Simulation summary

Calculations on I4/mmm Sr2ZnN2(001) on Pm-3m SrTiO3(100), fit 3 with r²SCAN+rVV10 with HSE06 band edges yield a valence offset (film less substrate) of 0.976 eV and a conduction offset (film less substrate) of -0.739 eV.

With r²SCAN+rVV10 with HSE06 band edges, we obtain for a film of InSe(0001) (R3m) on BaI2(001) (Pnma) a valence offset (film less substrate) of 0.107 eV and a conduction offset (film less substrate) of -2.67 eV.

Calculations on a film of CuInO2(11-20) (R-3m) on GaAs(110) (F-43m) with r²SCAN+rVV10 with HSE06 band edges yield a valence offset (film less substrate) of -0.882 eV and a conduction offset (film less substrate) of -0.501 eV.

With r²SCAN+rVV10 with HSE06 band edges, we obtain for a film of Na3OCl(100) (Pm-3m) on SrSe(100) (Fm-3m) a valence offset (film less substrate) of -0.926 eV and a conduction offset (film less substrate) of -0.205 eV.